Calculated properties

* MnS2 (P6_3mc), -2.4% biaxial strain in the (0001) plane: rev-vdW-DF2 strain normal to the (0001) plane 3.907 %
* Ge4Si5C3 (P3m1), -0.8% biaxial strain in the (0001) plane: r2SCAN strain normal to the (0001) plane 0.359 %
* In3Ga4P4As3 (R3m), -4.5% biaxial strain in the (0001) plane: HSE06 strain normal to the (0001) plane 2.040 %
* Zr4SnC2Se (P-6m2), -1.5% biaxial strain in the (0001) plane: r2SCAN strain normal to the (0001) plane 1.036 %
* Sr3V2O8 (R-3m), +1.5% biaxial strain in the (0001) plane: HSE06 strain normal to the (0001) plane -0.928 %
* Au2Pb3 (P6_3/mmc), +1% biaxial strain in the (0001) plane: r2SCAN strain normal to the (0001) plane -1.726 %
* Ta3ReS8 (P-6m2), +1.5% biaxial strain in the (0001) plane: r2SCAN+D3(BJ) strain normal to the (0001) plane -0.266 %
* CaSn2Te3 (P-3m1), +1% biaxial strain in the (0001) plane: HSE06 strain normal to the (0001) plane -0.945 %
* BaCo2Si (P6_3/mmc), -3.6% biaxial strain in the (0001) plane: PBEsol (remark: doubtful) strain normal to the (0001) plane 1.832 %
* CdAg3 (P6_3/mmc), -1.5% biaxial strain in the (0001) plane: r2SCAN strain normal to the (0001) plane 1.801 %
* Cs2Rb2HgSb2 (R-3m), +1% biaxial strain in the (0001) plane: HSE06 strain normal to the (0001) plane -0.446 %
* PbHg3SSe3 (P3m1), -3% biaxial strain in the (0001) plane: HSE06 strain normal to the (0001) plane 2.582 %